{"formula": "bare Rh(111)", "case": "reacted WOCl4 (split into Cl2OW (on Rh) and 2 × Cl (on Rh)), coverage 1.01 per nm²", "xc": "r²SCAN on r²SCAN+rVV10 geometries", "remark": "other products may be lower", "work function of the adsorbate-covered surface [eV]": 5.13}
{"formula": "pristine Cu(100)", "case": "intact adsorbed AsH3, θ = 0.99 nm⁻²", "xc": "r²SCAN on r²SCAN+rVV10 geometries", "work function of the adsorbate-covered surface [eV]": 3.99}
{"formula": "Ru(0001), with a quarter layer of O in hcp hollows (2×2)", "case": "intact adsorbed GaCl3, coverage 0.99 per nm²", "xc": "r²SCAN on r²SCAN+rVV10 geometries", "remark": "at best metastable, as a reacted form is lower", "work function of the adsorbate-covered surface [eV]": 5.74}
{"formula": "pristine Mo(110)", "case": "intact adsorbed SiPh(OMe)3, θ = 0.65 nm⁻²", "xc": "r²SCAN on r²SCAN+rVV10 geometries", "work function of the adsorbate-covered surface [eV]": 3.35}
{"formula": "pristine Pd(111)", "case": "intact adsorbed HfCp(NMe2)3, θ = 0.95 nm⁻²", "xc": "r²SCAN on r²SCAN+rVV10 geometries", "work function of the adsorbate-covered surface [eV]": 3.31}